Within transition-state theory on HSE06-D3(BJ)//r²SCAN+rVV10, the reaction O-Hf(NEtMe)3* + H2Se → O-Hf(NEtMe)2(SeH)* + HNEtMe (co-reactant's ligand exchange; following O-H* + Hf(NEtMe)4 → O-Hf(NEtMe)3* + HNEtMe; the grafted Hf is bonded to one O and one OH of the surface) on α-cristobalite SiO2(101) with 4.9 single silanols per nm² (1.63 nm² cell) (remark: r2SCAN+rVV10 missed its lab check on barriers; a lower path may exist) is found to have a log10 of the gas-surface reaction rate in s⁻¹ per free site at a reactant gas pressure of 1 Torr and 100 °C of -0.4, a log10 of the gas-surface reaction rate in s⁻¹ per free site at a reactant gas pressure of 1 Torr and 200 °C of 0.1, a log10 of the gas-surface reaction rate in s⁻¹ per free site at a reactant gas pressure of 1 Torr and 300 °C of 0.5, a log10 of the gas-surface reaction rate in s⁻¹ per free site at a reactant gas pressure of 1 Torr and 400 °C of 0.7, a lg(k/s⁻¹), adsorbed state → TS, at 100 °C of 3.8 and a lg(k/s⁻¹), adsorbed state → TS, at 200 °C of 5.6.
The reaction Si2H6(g) → Si2H5* + H* (dissociative adsorption) at two bonded surface atoms (bare Ge and bare Ge) on Ge(110) with H termination away from the reaction site (1.36 nm² slab cell) was studied in transition-state theory on rev-vdW-DF2//r²SCAN+rVV10 (remark: r2SCAN+rVV10 missed its lab check on barriers), where its log10 of the gas-surface reaction rate in s⁻¹ per free site at a reactant gas pressure of 1 Torr and 300 °C equals -2.7, its log10 of the gas-surface reaction rate in s⁻¹ per free site at a reactant gas pressure of 1 Torr and 400 °C equals -2.0, its log10 of the gas-surface reaction rate in s⁻¹ per free site at a reactant gas pressure of 1 Torr and 500 °C equals -1.5, its lg(k/s⁻¹), adsorbed state → TS, at 300 °C equals 5.0, its lg(k/s⁻¹), adsorbed state → TS, at 400 °C equals 6.0 and its lg(k/s⁻¹), adsorbed state → TS, at 500 °C equals 6.8.
Within transition-state theory on rev-vdW-DF2//r²SCAN+rVV10, the ligand transfer F* + HCl → Cl* + HF, which hands Cl to a top Zr atom (originally bonded to 6 F) on β-ZrF$_4$ ($\bar{1}$11) facet (lateral cell area of 1.80 nm²) (remark: r2SCAN+rVV10 missed its lab check on barriers; the products lie above the transition state) is found to have a log10 of the rate of passing over the activation barrier in s⁻¹ per available site, gas reactant at 1 Torr, 150 °C of -0.3, a log10 of the rate of passing over the activation barrier in s⁻¹ per available site, gas reactant at 1 Torr, 250 °C of 0.2, a log10 of the rate of passing over the activation barrier in s⁻¹ per available site, gas reactant at 1 Torr, 350 °C of 0.6, a log10 of the rate coefficient in s⁻¹ for crossing the activation barrier from the adsorbed state, 150 °C of 5.7, a log10 of the rate coefficient in s⁻¹ for crossing the activation barrier from the adsorbed state, 250 °C of 6.9 and a log10 of the rate coefficient in s⁻¹ for crossing the activation barrier from the adsorbed state, 350 °C of 7.6.
The ligand transfer F* + Al(CH3)3 → CH3* + AlF(CH3)2, which hands CH3 to a top Si atom (originally bonded to 3 N and 1 F) on Si$_3$N$_4$(0001) (beta phase) with surface concentrations of 6.0 × 10¹⁴ F/cm² and 6.0 × 10¹⁴ NH/cm² (lateral cell area of 1.50 nm²) was studied in transition-state theory on ωB97M-V//r²SCAN+rVV10 (remark: r2SCAN+rVV10 missed its lab check on barriers; a higher saddle may lie on the way), where its log10 of the rate of passing over the activation barrier in s⁻¹ per available site, gas reactant at 1 Torr, 150 °C equals -11.9, its log10 of the rate of passing over the activation barrier in s⁻¹ per available site, gas reactant at 1 Torr, 250 °C equals -9.9, its log10 of the rate of passing over the activation barrier in s⁻¹ per available site, gas reactant at 1 Torr, 350 °C equals -8.6, its log10 of the rate coefficient in s⁻¹ for crossing the activation barrier from the adsorbed state, 150 °C equals -7.0, its log10 of the rate coefficient in s⁻¹ for crossing the activation barrier from the adsorbed state, 250 °C equals -3.6 and its log10 of the rate coefficient in s⁻¹ for crossing the activation barrier from the adsorbed state, 350 °C equals -1.3.
The reaction N2(g) → N2* (addition to dangling bonds; one N atom bonds to each site) at two neighbouring atoms of a step's edge (bare C and bare C) on stepped (0001) surface of 4H-SiC (bilayer step height), all other surface sites capped by H (2.62 nm² slab cell) was studied in transition-state theory on HSE06-D3(BJ)//r²SCAN+rVV10 (remark: r2SCAN+rVV10 missed its lab check on barriers; a spin crossing wasn't calculated; its electronic state is in doubt), where its log10 of the gas-surface reaction rate in s⁻¹ per free site at a reactant gas pressure of 1 Torr and 1100 °C equals -0.1, its log10 of the gas-surface reaction rate in s⁻¹ per free site at a reactant gas pressure of 1 Torr and 1350 °C equals 0.5 and its log10 of the gas-surface reaction rate in s⁻¹ per free site at a reactant gas pressure of 1 Torr and 1600 °C equals 1.0.
Within transition-state theory on RPBE//r²SCAN+rVV10, the reaction Si2H6(g) + H* → SiH3* + SiH4(g) (exchange with a surface group; the molecule's Si atom gives one of its own H atoms to the leaving group, and takes the surface's) at a surface Si atom on biaxially strained H-covered Si(001)-(2×1), ε = −1.5% (2.29 nm² slab cell) (remark: not checked against measurements) is found to have a log10 of the gas-surface reaction rate in s⁻¹ per free site at a reactant gas pressure of 1 Torr and 400 °C of -12.5, a log10 of the gas-surface reaction rate in s⁻¹ per free site at a reactant gas pressure of 1 Torr and 600 °C of -9.0, a log10 of the gas-surface reaction rate in s⁻¹ per free site at a reactant gas pressure of 1 Torr and 800 °C of -6.8 and a log10 of the gas-surface reaction rate in s⁻¹ per free site at a reactant gas pressure of 1 Torr and 1000 °C of -5.2.
Within transition-state theory on RPBE//r²SCAN+rVV10, the ligand transfer F* + HBr → Br* + HF, which hands Br to a top Al atom (originally bonded to 3 O and 3 F) on fluorinated α-Al$_2$O$_3$(0001) with 15.3×10¹⁴ F/cm² (lateral cell area of 1.37 nm²) (remark: r2SCAN+rVV10 missed its lab check on barriers; a lower path may exist) is found to have a log10 of the rate of passing over the activation barrier in s⁻¹ per available site, gas reactant at 1 Torr, 150 °C of -43.6, a log10 of the rate of passing over the activation barrier in s⁻¹ per available site, gas reactant at 1 Torr, 250 °C of -34.7 and a log10 of the rate of passing over the activation barrier in s⁻¹ per available site, gas reactant at 1 Torr, 350 °C of -28.6.
Within transition-state theory on ωB97M-V//r²SCAN+rVV10 with a CCSD(T) cluster correction, the etch step (*Si)2GeF2 + HF(g) → (*Si)GeF3 + *SiH (HF breaking the Ge-Si back bond; once the site has reacted with 1 HF) on H-terminated Si$_{0.5}$Ge$_{0.5}$(100)-(2×1) surface with one H per dimer atom (reactant-state bonds at one Ge centre: r(Ge–F) = 1.74/1.76 Å, r(Ge–Si) = 2.39/2.39 Å, cell area = 1.22 nm²) (remark: r2SCAN+rVV10 missed its lab check on barriers; one random arrangement of the alloy) is found to have a log10 of the rate of passing over the activation barrier in s⁻¹ per available site, gas reactant at 1 Torr, 25 °C of -28.1, a log10 of the rate of passing over the activation barrier in s⁻¹ per available site, gas reactant at 1 Torr, 250 °C of -14.8, a log10 of the rate of passing over the activation barrier in s⁻¹ per available site, gas reactant at 1 Torr, 600 °C of -7.6, a log10 of the rate coefficient in s⁻¹ for crossing the activation barrier from the adsorbed state, 25 °C of -24.6, a log10 of the rate coefficient in s⁻¹ for crossing the activation barrier from the adsorbed state, 250 °C of -8.6 and a log10 of the rate coefficient in s⁻¹ for crossing the activation barrier from the adsorbed state, 600 °C of -0.1.
Within transition-state theory on r²SCAN+rVV10, the etch step *HfF4 + HF(g) → *HfF4-F + H (on 1 O) (HF splitting its H-F bond) on fluorinated ($\bar{1}$11) surface of monoclinic HfO$_2$ with 18.3 F atoms per nm² (seven-coordinate hafnium site, initial bond distances 1.96, 1.98, 2.22 Å to oxygen and 2.01, 2.05, 2.14, 2.34 Å to fluorine, 1.31 nm² cell) (remark: not checked against measurements; the surface is metastable, as it has a lower form) is found to have a log10 of the rate of passing over the activation barrier in s⁻¹ per available site, gas reactant at 1 Torr, 250 °C of -2.4, a log10 of the rate of passing over the activation barrier in s⁻¹ per available site, gas reactant at 1 Torr, 600 °C of -0.6, a log10 of the rate coefficient in s⁻¹ for crossing the activation barrier from the adsorbed state, 25 °C of -8.3, a log10 of the rate coefficient in s⁻¹ for crossing the activation barrier from the adsorbed state, 250 °C of 0.7 and a log10 of the rate coefficient in s⁻¹ for crossing the activation barrier from the adsorbed state, 600 °C of 5.5.
The reaction Ga(CH3)3(g) → Ga(CH3)2* + CH3* (dissociative adsorption; Ga(CH3)2 goes to the As atom and CH3 to the In atom) at two bonded surface atoms (bare In and bare As) on clean InAs(110) (1.57 nm² cell) was studied in transition-state theory on HSE06-D3(BJ)//r²SCAN+rVV10 (remark: r2SCAN+rVV10 missed its lab check on barriers), where its log10 of the gas-surface reaction rate in s⁻¹ per free site at a reactant gas pressure of 1 Torr and 400 °C equals 4.6, its log10 of the gas-surface reaction rate in s⁻¹ per free site at a reactant gas pressure of 1 Torr and 550 °C equals 3.7, its log10 of the gas-surface reaction rate in s⁻¹ per free site at a reactant gas pressure of 1 Torr and 700 °C equals 3.1, its lg(k/s⁻¹), adsorbed state → TS, at 400 °C equals 9.3, its lg(k/s⁻¹), adsorbed state → TS, at 550 °C equals 9.9 and its lg(k/s⁻¹), adsorbed state → TS, at 700 °C equals 10.3.
Within transition-state theory on rev-vdW-DF2//r²SCAN+rVV10, the reaction CH3(g) + H* → CH4(g) (abstraction by a radical) at a surface Ga atom on H-covered GaN(0001) surface (H adatoms at 0.75 per surface atom, 1.05 nm² cell) (remark: r2SCAN+rVV10 missed its lab check on barriers) is found to have a log10 of the gas-surface reaction rate in s⁻¹ per free site at a reactant gas pressure of 1 Torr and 700 °C of 3.5, a log10 of the gas-surface reaction rate in s⁻¹ per free site at a reactant gas pressure of 1 Torr and 900 °C of 3.5, a log10 of the gas-surface reaction rate in s⁻¹ per free site at a reactant gas pressure of 1 Torr and 1100 °C of 3.5, a lg(k/s⁻¹), adsorbed state → TS, at 700 °C of 9.3, a lg(k/s⁻¹), adsorbed state → TS, at 900 °C of 10.0 and a lg(k/s⁻¹), adsorbed state → TS, at 1100 °C of 10.4.
Within transition-state theory on HSE06-D3(BJ)//r²SCAN+rVV10, the ligand transfer F* + BCl3 → Cl* + BFCl2, which hands Cl to a top Al atom (originally bonded to 5 F) on α-AlF3(01-12) at its fivefold site (1.92 nm² cell) (remark: r2SCAN+rVV10 missed its lab check on barriers; a lower path may exist; the products lie above the transition state; the saddle may be that of another motion) is found to have a log10 of the rate of passing over the activation barrier in s⁻¹ per available site, gas reactant at 1 Torr, 250 °C of 4.4, a log10 of the rate of passing over the activation barrier in s⁻¹ per available site, gas reactant at 1 Torr, 350 °C of 3.8, a log10 of the rate coefficient in s⁻¹ for crossing the activation barrier from the adsorbed state, 150 °C of 6.8, a log10 of the rate coefficient in s⁻¹ for crossing the activation barrier from the adsorbed state, 250 °C of 8.0 and a log10 of the rate coefficient in s⁻¹ for crossing the activation barrier from the adsorbed state, 350 °C of 8.8.
Within transition-state theory on ωB97M-V//r²SCAN+rVV10 with a CCSD(T) cluster correction, the reaction GeH4(g) + Cl* → H* + GeH3Cl(g) (exchange with a surface group; the two bonds swap partners) at a surface Si atom on Cl-terminated Si$_{0.75}$Ge$_{0.25}$(001)-(2×1) at the in-plane lattice parameter of Si (−1.0% strain) (2.36 nm² slab cell) (remark: not checked against measurements; one random arrangement of the alloy) is found to have a log10 of the gas-surface reaction rate in s⁻¹ per free site at a reactant gas pressure of 1 Torr and 400 °C of -9.4, a log10 of the gas-surface reaction rate in s⁻¹ per free site at a reactant gas pressure of 1 Torr and 600 °C of -6.5, a log10 of the gas-surface reaction rate in s⁻¹ per free site at a reactant gas pressure of 1 Torr and 800 °C of -4.6 and a log10 of the gas-surface reaction rate in s⁻¹ per free site at a reactant gas pressure of 1 Torr and 1000 °C of -3.3.
The ligand transfer F* + SiCl2(CH3)2 → Cl* + SiFCl(CH3)2, which hands Cl to a top Ti atom (originally bonded to 4 O and 2 F) on fluorinated anatase TiO$_2$(101), with 10.3 F per nm² (lateral cell area of 1.16 nm²) was studied in transition-state theory on r²SCAN+rVV10 (remark: this method missed its lab check on barriers), where its log10 of the rate of passing over the activation barrier in s⁻¹ per available site, gas reactant at 1 Torr, 150 °C equals -11.2, its log10 of the rate of passing over the activation barrier in s⁻¹ per available site, gas reactant at 1 Torr, 250 °C equals -9.0, its log10 of the rate of passing over the activation barrier in s⁻¹ per available site, gas reactant at 1 Torr, 350 °C equals -7.5, its log10 of the rate coefficient in s⁻¹ for crossing the activation barrier from the adsorbed state, 150 °C equals -3.3, its log10 of the rate coefficient in s⁻¹ for crossing the activation barrier from the adsorbed state, 250 °C equals -0.4 and its log10 of the rate coefficient in s⁻¹ for crossing the activation barrier from the adsorbed state, 350 °C equals 1.5.
Within transition-state theory on RPBE//r²SCAN+rVV10, the reaction AsH3(g) → AsH2* + H* (dissociative adsorption; AsH2 goes to the Al atom and H to the As atom) at two bonded surface atoms (bare Al and bare As) on clean (110) face of AlAs (1.36 nm² slab cell) (remark: r2SCAN+rVV10 missed its lab check on barriers; a higher saddle may lie on the way) is found to have a log10 of the gas-surface reaction rate in s⁻¹ per free site at a reactant gas pressure of 1 Torr and 400 °C of -3.3, a log10 of the gas-surface reaction rate in s⁻¹ per free site at a reactant gas pressure of 1 Torr and 550 °C of -2.1 and a log10 of the gas-surface reaction rate in s⁻¹ per free site at a reactant gas pressure of 1 Torr and 700 °C of -1.3.
Within transition-state theory on RPBE//r²SCAN+rVV10, the reaction SiHCl3(g) → SiHCl2* + Cl* (dissociative adsorption) at the two atoms of one dimer (bare Si and bare Si) on otherwise hydrogen-terminated silicon (001)-(2×1) with one gallium atom just below the adsorption site (2.36 nm² slab cell) (remark: r2SCAN+rVV10 missed its lab check on barriers) is found to have a log10 of the gas-surface reaction rate in s⁻¹ per free site at a reactant gas pressure of 1 Torr and 400 °C of -4.6, a log10 of the gas-surface reaction rate in s⁻¹ per free site at a reactant gas pressure of 1 Torr and 600 °C of -3.1, a log10 of the gas-surface reaction rate in s⁻¹ per free site at a reactant gas pressure of 1 Torr and 800 °C of -2.2 and a log10 of the gas-surface reaction rate in s⁻¹ per free site at a reactant gas pressure of 1 Torr and 1000 °C of -1.5.
Within transition-state theory on ωB97M-V//r²SCAN+rVV10, the reaction S-H* + HfCl4 → S-HfCl3* + HCl (first ligand exchange) on zinc-blende ZnS(110), with one H2S for each top Zn, a third of them split into SH and H (1.22 nm² cell) (remark: r2SCAN+rVV10 missed its lab check on barriers; the products lie above the transition state) is found to have a log10 of the gas-surface reaction rate in s⁻¹ per free site at a reactant gas pressure of 1 Torr and 400 °C of 4.0, a lg(k/s⁻¹), adsorbed state → TS, at 100 °C of 3.5, a lg(k/s⁻¹), adsorbed state → TS, at 200 °C of 5.5, a lg(k/s⁻¹), adsorbed state → TS, at 300 °C of 6.8 and a lg(k/s⁻¹), adsorbed state → TS, at 400 °C of 7.7.